First-principles data

According to DFT-r2SCAN, hexagonal V2SiC (P63/mmc, hexagonal) has a net moment of 0.0 μB/atom. According to r2SCAN+rVV10, CuInTeS (Cc) has a net moment of 0.0 μB/atom. At the DFT (LDA) level, hexagonal Zr7W2Ge2C8 (P63/mmc, hexagonal) shows a net moment of 0.0 μB/atom. At the DFT-r2SCAN level, Ti4Ge4BiSb3 (P4/nmm) shows a net moment of 0.0 μB/atom. At the DFT-r2SCAN level, Sc2Se2S (C2/m) shows a net moment of 0.0 μB/atom. At the DFT-r2SCAN level, tetragonal Pd2AuAl (P4/mmm, tetragonal) shows a net moment of 0.0 μB/atom. At the r2SCAN+rVV10 level, orthorhombic CuAlS2 (copper aluminium disulphide) (Pmc21, orthorhombic) shows a net moment of 0.0 μB/atom. At the DFT-r2SCAN level, orthorhombic MgFeAl2Cr2O8 (Imm2, orthorhombic) shows a net moment of 0.0 μB/atom. At the r2SCAN+rVV10 level, Nd4B4C4TeSe2 (Cmce) (remark: 4f moments left out) shows a net moment of 0.0 μB/atom. According to r2SCAN+U, Ce5Cu2Th2O16 (Fddd) (remark: the magnetic order is undecided) has a net moment of 0.0 μB/atom. At the r2SCAN+D4 level, trigonal Ge2Sb2Se5 (P-3m1, trigonal) shows a net moment of 0.0 μB/atom. According to DFT-r2SCAN, trigonal Hf32CuC28S8 (P-3m1, trigonal) has a net moment of 0.0 μB/atom. At the DFT-r2SCAN level, TlBiO2 (C2/c) shows a net moment of 0.0 μB/atom. According to DFT-r2SCAN, SnO2 (Fd-3m) has a net moment of 0.0 μB/atom. At the r2SCAN+rVV10 level, orthorhombic Sc3ZrAlSi2Te (Cmcm, orthorhombic) shows a net moment of 0.0 μB/atom. At the DFT-r2SCAN level, TaNiBe (Imma) shows a net moment of 0.3 μB/atom. At the DFT-r2SCAN level, triclinic InMo3O6 (P-1, triclinic) shows a net moment of 0.0 μB/atom. At the DFT-r2SCAN level, cubic NiCuBe2 (Fm-3m, cubic) shows a net moment of 0.0 μB/atom. According to r2SCAN+rVV10, monoclinic Cu2HgSiTe3Se (Cm, monoclinic) has a net moment of 0.0 μB/atom. According to r2SCAN+rVV10, trigonal Cd3TeSe2 (P3m1, trigonal) has a net moment of 0.0 μB/atom. According to DFT-r2SCAN, trigonal Li2PtAl2 (P-3m1, trigonal) has a net moment of 0.0 μB/atom. According to HSEsol, trigonal InGaTeO6 (P-31c, trigonal) has a net moment of 0.0 μB/atom. According to r2SCAN+rVV10, P15S2 (P-1) has a net moment of 0.0 μB/atom. According to r2SCAN+rVV10, monoclinic Mg2CdSe3 (Cc, monoclinic) has a net moment of 0.0 μB/atom. According to DFT-HSE06, Ga5Al4SbAs8 (Imm2) has a net moment of 0.0 μB/atom. At the DFT-r2SCAN level, SrGdO2F (Pnma) (remark: the magnetic order is undecided) shows a net moment of 0.0 μB/atom. According to DFT-r2SCAN, Li2NbO3 (Immm) has a net moment of 0.0 μB/atom. According to r2SCAN+U, rhombohedral Fe8Sb2O15 (R32, rhombohedral) has a net moment of 0.0 μB/atom. According to r2SCAN+rVV10, tetragonal CaPb2MgTe2O12 (I41md, tetragonal) has a net moment of 0.0 μB/atom. At the DFT-r2SCAN level, monoclinic Mn2Si (C2/m, monoclinic) shows a net moment of 1.6 μB/atom. According to DFT-HSE06, monoclinic LiAgZnGeS4 (Pc, monoclinic) has a net moment of 0.0 μB/atom. At the DFT-r2SCAN level, rhombohedral PbMg8Si7F48 (R-3, rhombohedral) shows a net moment of 0.0 μB/atom.